Calculated properties

Compound  Method  Energy relative to the starting structure [eV]
SiC: 4H-SiC with 2 Al and 3 C added, and 2 Si removed, in charge state −1, structure c127f8  Ours   (PBEsol)  0.00
MoS2: monolayer MoS2 with 1 C added and 2 S removed, structure 081c3b  Ours   (PBEsol)  -0.09
SiO2: α-quartz with 1 N and 2 H added, and 1 O removed, structure f7ede6  Ours   (PBEsol)  -0.48
Si: silicon with 3 Cu added and 1 Si removed, in charge state +1, structure 82388e  Ours   (PBEsol)  -1.29
HfO2: monoclinic HfO2 with 1 N and 1 O added, in charge state −1, structure 4303bb  Ours   (PBEsol)  -0.45
Cu: the Cu(111) surface with 2 Cu and 1 Si added, structure 75486d  Ours   (PBEsol)  -0.25
Ge: germanium with 1 B, 1 C and 1 H added, and 2 Ge removed, structure 8544f3  Ours   (PBEsol)  0.12
BN: monolayer hexagonal BN with 1 B, 1 F and 1 O added, and 2 N removed, structure dccd64  Ours   (PBEsol)  0.01
ZrO2: monoclinic ZrO2 with 1 N, 1 Ti and 1 H added, and 1 Zr removed, in charge state −2, structure ea6363  Ours   (PBEsol)  -2.25
AlN: AlN with 1 C and 3 O added, and 1 Al and 2 N removed, in charge state −1, structure 728402  Ours   (PBEsol)  -2.61
In2O3: In2O3 with 1 Ga, 1 O and 1 H added, and 1 In removed, in charge state +1, structure 5a73bb  Ours   (PBEsol)  -0.45
GaN supercell with 3 extra Be, 2 extra H and 3 missing Ga (q = −1, structure 780939)  Ours   (PBEsol)  -1.12